First-principles data

## removal of one oxygen atom from an isolated HCOCl molecule to leave CHCl
B2GP-PLYP-D3(BJ)//ωB97X-D3(BJ) results
remark: not checked against measurements; a ground state's spin is unsure
BDE(0 K): 7.76 eV

## gas-phase dissociation Si(OH)(OMe)2 → Si(OMe)2 + OH
CCSD(T)//ωB97X-D3(BJ) results
remark: not checked against measurements
BDE(0 K): 3.36 eV

## gas-phase dissociation PH2(SiMe3) → PH2 + SiMe3
B2GP-PLYP-D3(BJ)//ωB97X-D3(BJ) results
remark: not checked against measurements
BDE(0 K): 3.17 eV

## the gas-phase dissociation [ZnF2]2 → ZnF2 + ZnF2
PBE0-D3(BJ)//ωB97X-D3(BJ) results
remark: not checked against measurements
BDE(0 K): 1.24 eV

## the gas-phase dissociation Mo(NtBu)(NMe2) → Mo(NMe2) + NtBu
r2SCAN-D4//ωB97X-D3(BJ) results
remark: not checked against measurements
BDE(0 K): 4.61 eV

## gas-phase dissociation EtCOOH → CH2C(O)OH + CH3, parent molecule: propionic acid
ωB97M-V//ωB97X-D3(BJ) results
remark: not checked against measurements
BDE(0 K): 3.70 eV

## gas-phase dissociation Ir(cod) → Ir + cod, cod: 1,5-cyclooctadiene
PBE0-D3(BJ)//ωB97X-D3(BJ) results
remark: not checked against measurements; includes a large, rough spin-orbit shift
BDE(0 K): 3.30 eV

## gas-phase dissociation ZnMe(NMe2) → Zn(NMe2) + CH3
PBE0-D3(BJ)//ωB97X-D3(BJ) results
remark: not checked against measurements
BDE(0 K): 3.14 eV

## gas-phase dissociation GaHMeCl → GaMeCl + H
B2GP-PLYP-D3(BJ)//ωB97X-D3(BJ) results
remark: not checked against measurements
BDE(0 K): 3.24 eV

## gas-phase dissociation SiH3(NMe2) → SiH3 + NMe2
B2GP-PLYP-D3(BJ)//ωB97X-D3(BJ) results
remark: not checked against measurements
BDE(0 K): 3.79 eV

## gas-phase dissociation SnH3(OiPr) → SnH2(OiPr) + H
PBE0-D3(BJ)//ωB97X-D3(BJ) results
remark: not checked against measurements
BDE(0 K): 2.99 eV

## gas-phase dissociation SiH(OMe)3 → Si(OMe)3 + H
CCSD(T)//ωB97X-D3(BJ) results
remark: not checked against measurements
BDE(0 K): 4.15 eV

## the gas-phase dissociation PO(OMe)2 → P(OMe)2 + O
ωB97M-V//ωB97X-D3(BJ) results
remark: not checked against measurements
BDE(0 K): 5.33 eV

## removal of one chlorine atom from an isolated YCl2Br molecule to leave YClBr
r2SCAN-D4//ωB97X-D3(BJ) results
remark: not checked against measurements
BDE(0 K): 5.33 eV

## gas-phase dissociation Ru(allyl)2(CO) → Ru(allyl)2 + CO
r2SCAN-D4//ωB97X-D3(BJ) results
remark: not checked against measurements; a ground state's spin is unsure
BDE(0 K): 2.23 eV

## removal of one bromine atom from an isolated IrClBr3 molecule to leave IrClBr2
r2SCAN-D4//ωB97X-D3(BJ) results
remark: not checked against measurements; a ground state's spin is unsure
BDE(0 K): 2.00 eV

## removal of one hydrogen atom from an isolated MoH2Cl molecule to leave MoHCl
PBE0-D3(BJ)//ωB97X-D3(BJ) results
remark: not checked against measurements
BDE(0 K): 2.36 eV

## dissociation of gaseous LuCl into Lu and Cl atoms
PBE0-D3(BJ)//ωB97X-D3(BJ) results
remark: not checked against measurements; includes a large, rough spin-orbit shift; an atom's spin-orbit lowering may be too small
BDE(0 K): 5.53 eV

## reaction C6F12O(g) → (CF3)2CFCO(g) + C2F5(g), parent molecule: perfluoro(2-methyl-3-pentanone)
ωB97M-V//ωB97X-D3(BJ) results
remark: not checked against measurements
BDE(0 K): 3.33 eV

## removal of one bromine atom from an isolated ScBr2(NH2) molecule to leave ScBr(NH2)
PBE0-D3(BJ)//ωB97X-D3(BJ) results
remark: not checked against measurements
BDE(0 K): 4.67 eV

## reaction AlH2(PH3)(g) → AlH2(g) + PH3(g)
PBE0-D3(BJ)//ωB97X-D3(BJ) results
remark: not checked against measurements
BDE(0 K): 0.68 eV

## reaction ZnF(OH)(g) → ZnF(g) + OH(g)
CCSD(T)//ωB97X-D3(BJ) results
remark: not checked against measurements
BDE(0 K): 4.27 eV

## the gas-phase dissociation SiH2F → SiHF + H
r2SCAN-D4//ωB97X-D3(BJ) results
remark: not checked against measurements
BDE(0 K): 2.73 eV

## gas-phase dissociation Ga(C5Me5)Me2 → Ga(C5Me5)Me + CH3
PBE0-D3(BJ)//ωB97X-D3(BJ) results
remark: not checked against measurements
BDE(0 K): 2.94 eV